Q: What does DFT-PBEsol give for Y2LaInO (space group P4/mmm, no. 123) (with the lattice vectors of Y2ScInO)?
A: The c-axis resistivity–mean free path product is 18.03 10⁻¹⁶ Ω m².

Q: What does DFT (r2SCAN) give for RhIrCu4 (space group P4/mmm, no. 123)?
A: The c-axis resistivity–mean free path product is 16.27 10⁻¹⁶ Ω m².

Q: What does DFT (r2SCAN) give for Y3SeS2 (space group P-3m1, no. 164)?
A: The c-axis resistivity–mean free path product is 13.84 10⁻¹⁶ Ω m².

Task: estimate the DFT (r2SCAN) result for BaPd2P2 (space group I4/mmm, no. 139).
Answer: c-axis resistivity–mean free path product 35.20 10⁻¹⁶ Ω m²